{"formula": "electron-induced heterolytic cleavage HfCl2 → HfCl⁺ + Cl⁻ in the gas phase", "xc": "B2GP-PLYP-D3(BJ)//ωB97X-D3(BJ)", "remark": "not checked against measurements; spin-contaminated", "thermochemical threshold Eth(0 K) [eV]": 8.71}
{"formula": "gas-phase reaction MoMe6 + NH3 → MoMe5(NH2) + CH4", "xc": "PBE0-D3(BJ)", "remark": "not checked against measurements", "ΔH_rxn at 298 K [kJ/mol]": -77.0, "entropy of reaction at 298 K and 1 bar [J/(mol K)]": 7}